First-principles data

DFT-HSE06 run on LiZn6Al17Te32 in P1 finished: volume = 31.3 Å³/atom